Simulation summary

We ran r2SCAN+rVV10 on Mn2P2S3Se3 (R3) (+1% biaxial strain in the (0001) plane, other dimensions held) and found that its mean distance to the nearest neighbour is 2.217 Å, its shortest distance from Mn to its first shell of neighbours is 2.624 Å and its longest distance from Mn to its first shell of neighbours is 2.726 Å.
We ran r2SCAN+D3(BJ) on CdCl2 (R-3m) (+1.5% biaxial strain in the (0001) plane, other dimensions held) and found that its mean distance to the nearest neighbour is 2.656 Å, its shortest distance from Cl to its first shell of neighbours is 2.656 Å and its longest distance from Cl to its first shell of neighbours is 2.656 Å.
When Ru6CN2 (P312) (on the lattice of Ta6CN2) is calculated with DFT (PBEsol), the mean distance to the nearest neighbour is 2.136 Å and the mean distance from the Ru site to its 3 nearest neighbours is 2.150 Å.
When Cd2SSe (P3m1) (+3% biaxial strain in the (11-20) plane, other dimensions held) is calculated with DFT (PBEsol), the mean distance to the nearest neighbour is 2.605 Å, the shortest distance from S to its first shell of neighbours is 2.583 Å and the longest distance from S to its first shell of neighbours is 2.612 Å.